- orthorhombic Y2RuNiZn (space group Imm2), +1% equibiaxial strain in (001): r2SCAN+rVV10 mean atomic volume 19 Å3/atom